DFT results

* AgMn₂InTe₄ (#121), (001) biaxial strain, ε_∥ = +1.5%, ε_⊥ = 0: DD-RSH-CAM calculated direct band gap 2.042 eV, highest spin moment of any atom 4.748 μB